DFT results

Antisite La on the Cu sublattice in tetragonal CuLaOS (No. 129) was studied in r2SCAN with HSE06 band edges (remark: further charges may be stable), where its zero-phonon line for hole capture in charge state +1 equals 1.71 eV, its lattice relaxation energy for hole capture by the +1 charge state equals 0.51 eV, its mean phonon energy of the q → q + 1 hole-capture transition with q = +1 equals 25 meV, its Huang–Rhys factor (lower bound) for hole capture in the +1 charge state equals 20.6, its classical hole capture barrier from the configuration coordinate diagram (initial charge +1) equals 0.70 eV and its PL band maximum ħω_max for radiative capture of a VBM hole in charge state +1 equals 1.20 eV.
Interstitial Sb in GaAlSb2 (P-4m2) was studied in r2SCAN+rVV10 with HSE06 band edges (remark: further charges may be stable), where its zero-phonon line for hole capture in charge state -1 equals 0.58 eV, its lattice relaxation energy for hole capture by the -1 charge state equals 0.11 eV, its mean phonon energy of the q → q + 1 hole-capture transition with q = -1 equals 24 meV, its classical hole capture barrier from the configuration coordinate diagram (initial charge -1) equals 0.52 eV, its PL band maximum ħω_max for radiative capture of a VBM hole in charge state -1 equals 0.47 eV and its luminescence band width at 300 K for capture of a hole by the defect with charge -1 equals 0.18 eV.